| Formula | System | Functional | Remark | Quadrupole coupling C_Q of ¹⁷O [MHz] | Field-gradient asymmetry η |
|---|---|---|---|---|---|
| amorphous InGaZnO4 of low density (4.75 g/cm³) | O atom (bonded to 1 In and 2 Ga; 2.89 Å from the defect) at interstitial H (charge -1; as H on metal; nearest metals Ga at 1.6 Å, Ga at 2.0 Å, Ga at 2.8 Å, Zn at 3.3 Å and In at 3.4 Å) | r2SCAN | such values missed their lab check; a learned potential made the glass; usually not the lowest form at this charge | 4.81 | 0.31 |